KCuS2 in Cmcm / PBEsol / atomic volume 28.6 Å3/atom